Calculated properties

* methylated amorphous SiO2 (a model of SiOCH), with 2.8 Si-CH3 and 1.4 OH per nm², carrying the product of O-H* + Mo(C6H6)2 → O-Mo(C6H6)(C6H6·H)*, H2 adsorbed, slab cell with a surface area of 1.45 nm²: transition-state theory on optB88-vdW//r2SCAN+rVV10 (remark: not checked against measurements; one patch of a glass that a learned potential made; the slab may have a lower form) decadic logarithm of the molecular desorption rate constant in s⁻¹ at 150 °C 12.6, decadic logarithm of the molecular desorption rate constant in s⁻¹ at 250 °C 12.6, decadic logarithm of the molecular desorption rate constant in s⁻¹ at 350 °C 12.6, decadic logarithm of the molecular desorption rate constant in s⁻¹ at 450 °C 12.5
* clean W(110), (cyclopentadienyl)tris(dimethylamido)zirconium adsorbed on a full inhibitor layer of aniline (bound by aniline → C6H6N* + ½ H2; 2.7 per nm²), slab cell with a surface area of 1.48 nm²: transition-state theory on optB88-vdW//r2SCAN+rVV10 (remark: not checked against measurements; with estimated vibrations) decadic logarithm of the molecular desorption rate constant in s⁻¹ at 150 °C 6.1
* clean Ru(0001), HfCl4 adsorbed on a full inhibitor layer of butylsilane (bound by SiH3(nBu) → SiC4H10* + H2; 6.3 per nm²), slab cell with a surface area of 1.57 nm²: transition-state theory on optB88-vdW//r2SCAN+rVV10 (remark: not checked against measurements; the reference layer relaxed to a lower form; with estimated vibrations) decadic logarithm of the molecular desorption rate constant in s⁻¹ at 150 °C 12.2
* bare TiN(100), H2 adsorbed on a full inhibitor layer of HCOOH (bound by HCOOH → CHO2* + ½ H2; 5.6 per nm²), 1.78 nm² cell: transition-state theory on rev-vdW-DF2//r2SCAN+rVV10 (remark: r2SCAN+rVV10 missed its lab check on layers' densities and losses) decadic logarithm of the molecular desorption rate constant in s⁻¹ at 150 °C 12.8, decadic logarithm of the molecular desorption rate constant in s⁻¹ at 250 °C 12.8, decadic logarithm of the molecular desorption rate constant in s⁻¹ at 350 °C 12.8, decadic logarithm of the molecular desorption rate constant in s⁻¹ at 450 °C 12.7
* (2×1)-reconstructed Si0.5Ge0.5(100) with each dimer atom capped by one H, GeCl4 adsorbed, slab cell with a surface area of 1.22 nm²: transition-state theory on r2SCAN+rVV10 (remark: not checked against measurements; one random arrangement of the alloy) decadic logarithm of the molecular desorption rate constant in s⁻¹ at 150 °C 12.9
* hydroxylated monoclinic HfO2(-111), with 2.3 terminal OH and 2.3 bridging OH per nm², tetrakis(dimethylamido)hafnium adsorbed on a full inhibitor layer of aniline (bound by aniline + OH* → C6H6N* + H2O; 4.6 per nm²), 1.31 nm² cell: transition-state theory on optB88-vdW//r2SCAN+rVV10 (remark: not checked against measurements; with estimated vibrations) decadic logarithm of the molecular desorption rate constant in s⁻¹ at 150 °C 10.2, decadic logarithm of the molecular desorption rate constant in s⁻¹ at 250 °C 11.9, decadic logarithm of the molecular desorption rate constant in s⁻¹ at 350 °C 13.1
* β-Si3N4(0001) with 6.0 OH and 6.0 NH per nm², carrying the product of O-H* + Ru(PhEt)(Et-chd) → O-Ru(PhEt)(Et-chd·H)*, H2 adsorbed, slab cell with a surface area of 1.50 nm²: transition-state theory on ωB97M-V//r2SCAN+rVV10 (remark: not checked against measurements; the slab has a lower form) decadic logarithm of the molecular desorption rate constant in s⁻¹ at 150 °C 12.8, decadic logarithm of the molecular desorption rate constant in s⁻¹ at 250 °C 12.8, decadic logarithm of the molecular desorption rate constant in s⁻¹ at 350 °C 12.8, decadic logarithm of the molecular desorption rate constant in s⁻¹ at 450 °C 12.7